Computed values

compound & space group & system & method & result \\
\hline
tetragonal Sr$_{4}$Zn$_{8}$SnGeSi$_{6}$ & I$\bar{4}$2m & - & PET-OMAD-S (machine-learned potential) & S-wave velocity of the polycrystalline material 2.509 km/s; Debye temperature from elastic wave velocities 310.3 K \\
tetragonal VPd$_{3}$Au$_{12}$ & P4/mmm & Pd$_\text{Au}^{0}$ center (site 2 of 5), 32-atom supercell, referenced to the pure elements & SevenNet-0 (machine-learned potential) & energy of formation -0.06 eV \\